Computed values

4H-silicon carbide, gold interstitial defect, 4H polytype, charge -1, on the Si site with 4 C at 1.88 to 1.89 Å, atom: Au with 4 C at 2.05 to 2.49 Å and 1 Si at 2.27 Å, part of the defect
functional: HSE06 ΔSCF on r²SCAN geometries
remark: such values missed their lab check, which had only other elements; the frozen core may make Au's shifts too large
Au 4f BE shift referenced to the gold-on-silicon defect with charge -3: 2.18 eV